crystal, case, method, remark, result
bare Cu(111), "reaction HfCp2Me2 → HfC11H13* + CH3* (HfCp2Me2 = bis(cyclopentadienyl)dimethylhafnium) at a full inhibitor layer of butanethiol (bound by BuSH → C4H9S* + ½ H2; 6.1 per nm²), less one molecule per cell,, 1.48 nm² cell", optB88-vdW//r²SCAN+rVV10, "not checked against measurements; a surface atom is drawn up, over an unknown barrier; from a constrained structure, not a true saddle; the inhibitors move aside, over an unknown barrier", "saddle-point energy relative to the isolated reactants 4.63 eV; activation energy Ea referenced to the adsorbed state 5.43 eV; shift of the transition-state energy by the inhibitor, inhibited less uninhibited surface, each at its best site 4.67 eV"
bare Mo(110), "bis(cyclopentadienyl)dimethylhafnium adsorbed, 1.12 nm² cell", transition-state theory on rev-vdW-DF2//r²SCAN+rVV10, this method missed its lab check on desorption; the adsorbed molecule has a nearly broken bond, "Arrhenius activation energy Ea,des for desorption of the intact molecule, T = 250 °C 1.97 eV; log10(k_des/s⁻¹) for molecular desorption at 150 °C -3.8; log10(k_des/s⁻¹) for molecular desorption at 250 °C 0.7; log10(k_des/s⁻¹) for molecular desorption at 350 °C 3.7; log10(k_des/s⁻¹) for molecular desorption at 450 °C 5.9"
bare Ru(0001), "reaction Ta(NtBu)(NMe2)3 → C10H26N4Ta* + H* (by C-H scission; Ta(NtBu)(NMe2)3 = (tert-butylimido)tris(dimethylamido)tantalum) at a full inhibitor layer of butanethiol (bound by BuSH → C4H9S* + ½ H2; 5.7 per nm²), less one molecule per cell,, 1.57 nm² cell", r²SCAN+rVV10, not checked against measurements; an unconfirmed saddle, "saddle-point energy relative to the isolated reactants 1.50 eV; activation energy Ea referenced to the adsorbed state 2.28 eV; shift of the transition-state energy by the inhibitor, inhibited less uninhibited surface, each at its best site 5.09 eV"
clean TiN (100) facet, "RuO4 adsorbed on a full inhibitor layer of octylphosphonic acid (bound by OctPO3H2 → PC8H18O3* + ½ H2; 5.0 per nm²), 1.78 nm² cell, gas at 10 Pa", transition-state theory on r²SCAN+rVV10, not checked against measurements; its electronic state is in doubt; with estimated vibrations, "log10 θeq of the intact molecule at 250 °C, neglecting reactions 0.0"
amorphous HfO2 slab terminated by 6.7 F per nm², "reaction HfCl4 → HfCl3* + Cl* at a full inhibitor layer of aniline (bound by aniline → aniline*; 3.3 per nm²), less one molecule per cell,, 1.19 nm² cell", optB88-vdW//r²SCAN+rVV10, "not checked against measurements; a lower path may exist; one patch of a glass that a learned potential made; the slab has a lower form; the top may be a constrained point on the way into the layer; the top of the way in, as none of the reaction's own was located", "saddle-point energy relative to the isolated reactants -0.78 eV; shift of the transition-state energy by the inhibitor, inhibited less uninhibited surface, each at its best site 0.38 eV"
Si(100)-(2×1) surface with one NH2 and one H per dimer and all NH2 groups aligned on one side of the row, "reaction Si-H* + RuO4 → Si-(RuO4·H)*, 1.18 nm² cell", r²SCAN+rVV10, this method missed its lab check on barriers; a lower path may exist, saddle-point energy relative to the isolated reactants -0.57 eV
OH-terminated amorphous Al2O3 (7.2 OH nm⁻²), "reaction O-H* + Si(nPr)Cl3 → O-Si(nPr)Cl2* + HCl (Si(nPr)Cl3 = trichloro(propyl)silane), 1.11 nm² cell", optB88-vdW//r²SCAN+rVV10, "r2SCAN+rVV10 missed its lab check on barriers; a lower path may exist; an adduct forms first, over the path's highest saddle; one patch of a glass that a learned potential made; the slab has a lower form", transition-state energy of an earlier step on adsorption (relative to the separated reactants) -0.67 eV
clean NiAl (110) facet, "reaction C4H9S* → C4H9* + S* at a full inhibitor layer of butanethiol (bound by BuSH → C4H9S* + ½ H2; 6.5 per nm²), 0.92 nm² cell", transition-state theory on optB88-vdW//r²SCAN+rVV10, r2SCAN+rVV10 missed its lab check on layers' densities and losses; the products may lie far above their lowest places; with estimated vibrations, common logarithm of the rate coefficient for the reverse process (per second) at 250 °C 9.2
bare (0001) face of cobalt, "reaction CoCp(CO)2 → Co(C5H5)(CO)* + CO* (CoCp(CO)2 = dicarbonyl(cyclopentadienyl)cobalt) at a full inhibitor layer of (dimethylamino)trimethylsilane (bound by SiMe3(NMe2) → SiC5H14N* + ½ H2; 2.0 per nm²), 1.47 nm² cell, gas at 10 Pa", transition-state theory on r²SCAN+rVV10, "not checked against measurements; from a constrained structure, not a true saddle; the product can fall back, so it assumes a further step that takes 1 s; with estimated vibrations", "log10 of the net rate per site in s⁻¹ at 150 °C, ignoring competing reactions 2.4; log10 of the net rate per site in s⁻¹ at 250 °C, ignoring competing reactions 2.0; log10 of the net rate per site in s⁻¹ at 350 °C, ignoring competing reactions 1.4"
bare (110) face of tungsten, "reaction [C6H6N]* + Si(OH)(OtBu)3 → OH* + [C6H6N]Si(OtBu)3* (Si(OH)(OtBu)3 = tris(tert-butoxy)(hydroxy)silane) at a full inhibitor layer of aniline (bound by aniline → C6H6N* + ½ H2; 2.7 per nm²), 1.48 nm² cell", rev-vdW-DF2//r²SCAN+rVV10, not checked against measurements, reaction energy from the separated reactants to the adsorbed products -0.44 eV
OH-terminated amorphous SiO2 (4.1 OH nm⁻²), "reaction O-H* + Hf(NMe2)4 → O-Hf(NMe2)3* + HNMe2 (Hf(NMe2)4 = tetrakis(dimethylamido)hafnium) at a full inhibitor layer of (dimethylamino)dimethyl(octyl)silane (bound by SiMe2(nOct)(NMe2) + H* → SiC10H23* + C2H7N; 2.8 per nm²), less one molecule per cell,, 1.45 nm² cell, gas at 10 Pa", transition-state theory on ωB97M-V//r²SCAN+rVV10, not checked against measurements; one patch of a glass that a learned potential made; the reference layer relaxed to a lower form; the slab has a lower form; with estimated vibrations, "log10 of the net rate per site in s⁻¹ at 150 °C, ignoring competing reactions -2.5; log10 of the net rate per site in s⁻¹ at 250 °C, ignoring competing reactions -3.2; log10 of the net rate per site in s⁻¹ at 350 °C, ignoring competing reactions -3.7"
clean distorted cubic-phase TaN(100), "tetrakis(ethylmethylamido)hafnium adsorbed, 1.54 nm² cell, gas at 10 Pa", transition-state theory on rev-vdW-DF2//r²SCAN+rVV10, not checked against measurements; a structure isn't fully relaxed; its electronic state is in doubt; the ideal slab's distortion is peculiar to this cell, "log10 θeq of the intact molecule at 250 °C, neglecting reactions 0.0"
amorphous MoO3 with 4.1 OH per nm² (a model of molybdenum's native oxide), "reaction [C4H9S]* + Ru(tmm)(CO)3 → [C4H9S]Ru(tmm)(CO)2* + CO (Ru(tmm)(CO)3 = tricarbonyl(trimethylenemethane)ruthenium) at a full inhibitor layer of butanethiol (bound by BuSH + OH* → C4H9S* + H2O; 4.1 per nm²), 1.46 nm² cell", r²SCAN+rVV10, "not checked against measurements; from a constrained structure, not a true saddle; one patch of a glass that a learned potential made", saddle-point energy relative to the isolated reactants 1.67 eV; activation energy Ea referenced to the adsorbed state 2.42 eV
bare (111) face of rhodium, "reaction Ru(EtCp)2 → C14H17Ru* + H* (by C-H scission; Ru(EtCp)2 = bis(ethylcyclopentadienyl)ruthenium), 0.99 nm² cell", r²SCAN+rVV10, crowded by its periodic images; r2SCAN+rVV10's magnetism here may be an artefact, dTS(C–H) of the bond cleaved in the reaction 1.54 Å; lower limit of the transition-state imaginary frequency 770 cm⁻¹
"amorphous Ta2O5 with 4.7 OH per nm², carrying the product of O-H* + RuCpEt(CO)2 → O-Ru(C5H5)(CO)2* + C2H6", "reaction Ru(C5H5)(CO)2* + H2 → RuH(CO)2* + CpH, 1.27 nm² cell, gas at 10 Pa", transition-state theory on rev-vdW-DF2//r²SCAN+rVV10, not checked against measurements; a higher saddle may lie on the way; one patch of a glass that a learned potential made; other bonds change too; the slab has a lower form, "log10 of the net rate per site in s⁻¹ at 150 °C, ignoring competing reactions -12.8; log10 of the net rate per site in s⁻¹ at 250 °C, ignoring competing reactions -9.9; log10 of the net rate per site in s⁻¹ at 350 °C, ignoring competing reactions -8.0; log10 of the net rate per site in s⁻¹ at 450 °C, ignoring competing reactions -6.5"
bare (111) face of iridium, "full inhibitor layer of (dimethylamino)trimethylsilane (bound by SiMe3(NMe2) → SiC5H14N* + ½ H2), 1.59 nm² cell, 1.9 molecules per nm²", rev-vdW-DF2//r²SCAN+rVV10, r2SCAN+rVV10 missed its lab check on layers' densities and losses, mean ΔE_rxn per molecule -0.90 eV
"disordered RuO2 layer on Ru(0001), with 3.8 OH per nm² (a model of ruthenium's native oxide), carrying the product of O-H* + MoO2Br2 → O-MoO2Br* + HBr", "reaction MoO2Br* + H2 → MoHO2* + HBr, 1.57 nm² cell, gas at 10 Pa", transition-state theory on rev-vdW-DF2//r²SCAN+rVV10, not checked against measurements; its electronic state is in doubt; one patch of a glass that a learned potential made, "log10 of the net rate per site in s⁻¹ at 150 °C, ignoring competing reactions -13.2; log10 of the net rate per site in s⁻¹ at 250 °C, ignoring competing reactions -10.3; log10 of the net rate per site in s⁻¹ at 350 °C, ignoring competing reactions -8.2; log10 of the net rate per site in s⁻¹ at 450 °C, ignoring competing reactions -6.8"
"Si0.5Ge0.5(100)-(2×1), with one H on each dimer atom", "reaction Ge-H* + MoCl5 → Ge-Cl* + MoHCl4, 1.22 nm² cell", r²SCAN+rVV10, one random arrangement of the alloy, Ge–Cl separation at the saddle point for the bond that forms 2.70 Å; Mo–H separation at the saddle point for the bond that forms 1.81 Å; dTS(Ge–H) of the bond cleaved in the reaction 1.70 Å; lower limit of the transition-state imaginary frequency 45 cm⁻¹